{"formula": "Sr2Zn3Al5", "sg": "P-4m2", "case": "+3% biaxial strain in the (110) plane", "xc": "DFT (PBEsol)", "atomic volume [Å^3/atom]": 21.4}